formula & system & functional & remark & desorption rate constant at 200 °C, log10(k/s⁻¹) & desorption rate constant at 300 °C, log10(k/s⁻¹) & desorption rate constant at 400 °C, log10(k/s⁻¹) \\
\hline
Cu(dmap)2 adsorbed on Al/Cu-terminated θ-CuAl2(101) & dmap: 1-dimethylamino-2-propoxide & detailed balance with unit sticking on optB88-vdW//rev-vdW-DF2 & the same calculation in rev-vdW-DF2 missed its lab check on binding energies; a bond is so stretched that an adsorbate may be little more than its pieces; some starts fell apart, so it may be short-lived & -27.5 & -19.6 & -14.1 \\